Al2PAs (R3, No. 146), germanium-on-aluminum substitution (site 3 of 4), sublattice concentration 1/16
functional: MACE-MPA-0 (machine-learned potential)
substitution energy: 0.79 eV

CsBrF6 (R-3m, No. 166), tellurium-on-bromine substitution, sublattice concentration 1/4
functional: HSE06
remark: doubtful: it includes the strain energy of another functional's geometry
substitution energy: -6.69 eV

SnSiGe2 (P-4m2), B substituting for Si (site 2 of 2), 1 in 6
functional: LDA
substitution energy: 1.10 eV

5H-CaAlSi (P-6m2, No. 187), arsenic-on-silicon substitution (site 3 of 3), sublattice concentration 1/20
functional: r2SCAN+SOC
remark: doubtful: it includes the strain energy of another functional's geometry
substitution energy: -0.61 eV

CuHf2Bi3 (P-4m2, No. 115), germanium-on-bismuth substitution (8-fold site), sublattice concentration 1/12
functional: r²SCAN
substitution energy: 0.01 eV

beta-MoGe2 (I4/mmm), Pt substituting for Ge, 1 in 18
functional: r²SCAN
substitution energy: 1.26 eV

AgBC4N4 (P-43m, No. 215), phosphorus-on-nitrogen substitution, sublattice concentration 1/16
functional: vdW-DF-cx
remark: doubtful: it includes the strain energy of another functional's geometry
substitution energy: 1.89 eV

Hg7STe6 (I-4m2, No. 119), copper-on-mercury substitution (site 4 of 4), sublattice concentration 1/14
functional: SCAN+rVV10
remark: doubtful: it includes the strain energy of another functional's geometry
substitution energy: 0.26 eV

SrAuSi (P-6m2, No. 187), cadmium-on-gold substitution, sublattice concentration 1/8
functional: GGA-PBEsol
substitution energy: 0.96 eV

NaScIn2Cl6 (R3, No. 146), bromine-on-chlorine substitution (next to 1 Na and 1 Sc), sublattice concentration 1/18
functional: HSE06
remark: doubtful: it includes the strain energy of another functional's geometry
substitution energy: 0.37 eV

Nb3Te4 (P63/m), Au substituting for Nb, 1 in 12
functional: rev-vdW-DF2
remark: doubtful: it includes the strain energy of another functional's geometry
substitution energy: 1.61 eV

Cd2Hg3Zn3Te8 (P-4), Al substituting for Zn (site 2 of 2), 1 in 6
functional: PET-OMAD-S (machine-learned potential)
substitution energy: 0.05 eV

B7P2As3Sb2 (R3m, No. 160), germanium-on-phosphorus substitution (site 1 of 2), sublattice concentration 1/6
functional: GGA-PBEsol
remark: doubtful
substitution energy: 1.23 eV

inverse Heusler Mn2CoGa (F-43m), Al substituting for Co, 1 in 8
functional: N12
remark: doubtful: it includes the strain energy of another functional's geometry
substitution energy: 0.46 eV

ZrTa2 (P63/mmc, No. 194), titanium-on-tantalum substitution (6-fold site), sublattice concentration 1/24
functional: r²SCAN
substitution energy: 0.29 eV

SnPSe3 (P21/c, No. 14), tellurium-on-selenium substitution (site 2 of 3), sublattice concentration 1/24
functional: HSE06
substitution energy: 0.41 eV

Ca2Ir2GaSi (P4mm, No. 99), yttrium-on-calcium substitution (8-fold site), sublattice concentration 1/8
functional: r²SCAN
substitution energy: -0.35 eV

V7Co (Im-3m), Zr substituting for V (next to 8 V), 1 in 28
functional: GGA-PBEsol
substitution energy: 1.30 eV

W3MoS7Te (P3m1, No. 156), bismuth-on-tellurium substitution, sublattice concentration 1/4
functional: LDA
remark: doubtful: it includes the strain energy of another functional's geometry
substitution energy: 1.26 eV

Hf5Ge3 (P63/mcm, No. 193), niobium-on-hafnium substitution (8-fold site), sublattice concentration 1/20
functional: HSE06
substitution energy: -0.18 eV

MgLa2CoC (P4/mmm), Si substituting for C, 1 in 6
functional: GGA-PBEsol
substitution energy: 0.24 eV

Mg3TaIr4 (P4/mmm, No. 123), platinum-on-iridium substitution, sublattice concentration 1/16
functional: GGA-PBEsol
substitution energy: -0.61 eV

MoSi2-type Ti2Pd (I4/mmm), Au substituting for Ti, 1 in 18
functional: MACE-MPA-0 (machine-learned potential)
substitution energy: 0.20 eV

TlCoB2O6 (R-3, No. 148), rhodium-on-cobalt substitution, sublattice concentration 1/4
functional: HSE06
remark: doubtful: it includes the strain energy of another functional's geometry
substitution energy: 0.75 eV

Ba2MgPd4In3 (C222, No. 21), rubidium-on-barium substitution, sublattice concentration 1/6
functional: PET-OMat-S (machine-learned potential)
substitution energy: 1.46 eV

AgCu2PS4 (I-42m, No. 121), mercury-on-copper substitution, sublattice concentration 1/8
functional: r2SCAN+rVV10
substitution energy: 2.17 eV

VW2Si6 (I4/mmm, No. 139), manganese-on-vanadium substitution, sublattice concentration 1/4
functional: GGA-PBEsol
substitution energy: 0.31 eV

Y2CoZn (Fm-3m, No. 225), nickel-on-cobalt substitution, sublattice concentration 1/8
functional: PET-OMat-S (machine-learned potential)
substitution energy: -0.49 eV

MgNi2Cu3 (C2/m, No. 12), zinc-on-copper substitution, sublattice concentration 1/18
functional: r²SCAN
remark: doubtful: it includes the strain energy of another functional's geometry
substitution energy: -0.22 eV

SnGe5SeTe5 (Pm), Bi substituting for Sn, 1 in 4
functional: HSE06
remark: doubtful: it includes the strain energy of another functional's geometry
substitution energy: 0.86 eV

Sc2Zr2BiAs (I4mm, No. 107), tin-on-bismuth substitution, sublattice concentration 1/5
functional: PET-OMat-S (machine-learned potential)
substitution energy: -0.29 eV

Zn4S3Se (P63mc, No. 186), antimony-on-selenium substitution, sublattice concentration 1/6
functional: PET-MAD-S 1.6 (machine-learned potential)
substitution energy: 2.74 eV